cubic InP in F4̄3m, No. 216, P_In–V_In, charge 0, spin 1/2, about Cs symmetry | DD-PBE0 on HSE06 geometries (remark: a lower, rearranged state exists) | total spin-up minus spin-down population of the In atoms: 0.05 electrons | total spin-up minus spin-down population of the P atoms: 0.95 electrons